Calculated properties

Q: What does PBEsol give for L10 silver antimony ditelluride (r2SCAN lattice parameters and atomic positions) (remark: without dispersion, so weakly bound layers or chains may lie too far apart; the lattice has imaginary phonons at 295 K in one or more functionals)?
A: The ballistic conductance per area (across the (001) plane) is 0.356 ×10¹⁵ S/m², the ballistic conductance per area (across the (100) plane) is 0.468 ×10¹⁵ S/m², the ballistic conductance per area (across the (110) plane) is 0.409 ×10¹⁵ S/m², the ballistic conductance per area (across the (101) plane) is 0.480 ×10¹⁵ S/m² and the ballistic conductance per area (across the (111) plane) is 0.448 ×10¹⁵ S/m².

Q: What does TASK give for Ti2PbC (space group P63/mmc) (remark: not checked against measurements)?
A: The ballistic conductance per area (across the (0001) plane) is 0.276 ×10¹⁵ S/m², the ballistic conductance per area (across the (10-10) plane) is 0.694 ×10¹⁵ S/m², the ballistic conductance per area (across the (11-20) plane) is 0.692 ×10¹⁵ S/m², the ballistic conductance per area (across the (10-11) plane) is 0.687 ×10¹⁵ S/m² and the ballistic conductance per area (mean over all planes) is 0.590 ×10¹⁵ S/m².

Task: estimate the HSE06 result for WAl$_{12}$ (space group Im$\bar{3}$, No. 204) (r2SCAN lattice parameters and atomic positions).
Answer: ballistic conductance per area (across the (001) plane) 0.304 ×10¹⁵ S/m², ballistic conductance per area (across the (110) plane) 0.318 ×10¹⁵ S/m² and ballistic conductance per area (across the (111) plane) 0.312 ×10¹⁵ S/m²

Q: What does PBEsol give for Hg$_2$Cd (space group I4/mmm, No. 139) (r2SCAN lattice parameters and atomic positions) (remark: the lattice has imaginary phonons at 295 K in one or more functionals)?
A: The ballistic conductance per area (across the (001) plane) is 0.739 ×10¹⁵ S/m², the ballistic conductance per area (across the (100) plane) is 0.609 ×10¹⁵ S/m², the ballistic conductance per area (across the (110) plane) is 0.611 ×10¹⁵ S/m², the ballistic conductance per area (across the (101) plane) is 0.660 ×10¹⁵ S/m² and the ballistic conductance per area (across the (111) plane) is 0.641 ×10¹⁵ S/m².